Simulation summary

cubic Ni7MnH2 in Fm-3m by r2SCAN → density 8.49 g/cm³, cohesive energy 4.09 eV/atom, states at Fermi level 0.72 per eV per atom
orthorhombic Ti3OS in Cmcm by PBE → bulk modulus 175 GPa